First-principles data

1. R3m-phase InGaZnO4 doped on the Ga site at V/(V + Ga) = 11.1 at.% (1.4×10²¹ V atoms/cm³), crystal with Ga and Zn in separate layers, periodic array of neutral dopants, at the undoped r2SCAN lattice, site symmetry m: r²SCAN (remark: not checked against measurements; the cell's shape limits the site symmetry; another form is close in energy, and other methods may prefer it) mean nearest-neighbor distance of V 1.958 Å, shortest nearest-neighbor distance of V 1.918 Å, longest nearest-neighbor distance of V 2.077 Å, displacement of V from the lattice site 0.06 Å, mean nearest-neighbor distance of the replaced atom in the undoped host 1.932 Å